| Compound | Space group | Functional | Result |
|---|---|---|---|
| orthorhombic AlBa$_{2}$InSe$_{5}$ | Cmc2$_{1}$, orthorhombic | r2SCAN+rVV10 | mean Bader basin volume (Ba) 26.6 Å³; mean Bader basin volume (In) 17.9 Å³; mean Bader basin volume (Al) 6.5 Å³; mean Bader basin volume (Se) 35.7 Å³ |
| hexagonal AlO$_{4}$P | P6$_{3}$mc, hexagonal | r2SCAN | mean Bader basin volume (Al) 3.5 Å³; mean Bader basin volume (P) 2.6 Å³; mean Bader basin volume (O) 18.8 Å³ |
| tetragonal AuGaPd$_{2}$ | P4/mmm, tetragonal | r2SCAN | mean Bader basin volume (Pd) 15.7 Å³; mean Bader basin volume (Au) 17.8 Å³; mean Bader basin volume (Ga) 12.1 Å³ |
| monoclinic CoBr$_{2}$·2H$_{2}$O | C2/m, monoclinic | r2SCAN+U+rVV10 | mean Bader basin volume (Co) 10.6 Å³; mean Bader basin volume (O) 17.2 Å³; mean Bader basin volume (H) 2.2 Å³; mean Bader basin volume (Br) 33.9 Å³ |
| tetragonal BiF$_{4}$ | I4/mmm, tetragonal | r2SCAN+rVV10 | mean Bader basin volume (Bi) 14.0 Å³; mean Bader basin volume (F) 14.7 Å³ |
| BaYPd2Al4 | Amm2 | r2SCAN | mean Bader basin volume (Ba) 25.9 Å³; mean Bader basin volume (Y) 18.9 Å³; mean Bader basin volume (Pd) 32.6 Å³; mean Bader basin volume (Al) 16.1 Å³ |
| orthorhombic Ag$_{3}$BaCa | Cmcm, orthorhombic | r2SCAN | mean Bader basin volume (Ba) 28.2 Å³; mean Bader basin volume (Ca) 16.9 Å³; mean Bader basin volume (Ag) 32.6 Å³ |
| orthorhombic InRh$_{5}$Zr$_{2}$ | Pbam, orthorhombic | r2SCAN | mean Bader basin volume (Zr) 12.2 Å³; mean Bader basin volume (Rh) 17.5 Å³; mean Bader basin volume (In) 15.6 Å³ |
| orthorhombic LaNi$_{5}$P$_{2}$ | Immm, orthorhombic | r2SCAN | mean Bader basin volume (La) 19.3 Å³; mean Bader basin volume (Ni) 12.1 Å³; mean Bader basin volume (P) 14.3 Å³ |
| rhombohedral Fe$_{3}$Sb$_{12}$Zn | R$\bar{3}$, rhombohedral | r2SCAN | mean Bader basin volume (Fe) 13.7 Å³; mean Bader basin volume (Zn) 15.7 Å³; mean Bader basin volume (Sb) 28.5 Å³ |
| cubic CdHPd$_{3}$ | Pm$\bar{3}$m, cubic | r2SCAN | mean Bader basin volume (Pd) 16.0 Å³; mean Bader basin volume (Cd) 15.0 Å³; mean Bader basin volume (H) 2.9 Å³ |
| Hf2Ni3Al5 | Cmc21 | r2SCAN | mean Bader basin volume (Hf) 14.6 Å³; mean Bader basin volume (Ni) 24.4 Å³; mean Bader basin volume (Al) 9.2 Å³ |
| monoclinic Hf$_{2}$P$_{4}$ScY | P2/m, monoclinic | r2SCAN | mean Bader basin volume (Y) 14.1 Å³; mean Bader basin volume (Sc) 10.9 Å³; mean Bader basin volume (Hf) 13.4 Å³; mean Bader basin volume (P) 25.4 Å³ |
| Sc2MnB6 | Pbam | r2SCAN | mean Bader basin volume (Sc) 9.1 Å³; mean Bader basin volume (Mn) 9.7 Å³; mean Bader basin volume (B) 9.1 Å³ |
| orthorhombic CaCuLaRh | Amm2, orthorhombic | r2SCAN | mean Bader basin volume (Ca) 15.0 Å³; mean Bader basin volume (La) 24.4 Å³; mean Bader basin volume (Rh) 29.0 Å³; mean Bader basin volume (Cu) 25.6 Å³ |
| triclinic C$_{4}$H$_{17}$N$_{8}$O$_{4}$PS$_{2}$ | P$\bar{1}$, triclinic | r2SCAN+rVV10 | mean Bader basin volume (C) 5.6 Å³; mean Bader basin volume (H) 3.0 Å³; mean Bader basin volume (P) 3.8 Å³; mean Bader basin volume (O) 17.3 Å³; mean Bader basin volume (N) 15.5 Å³; mean Bader basin volume (S) 28.9 Å³ |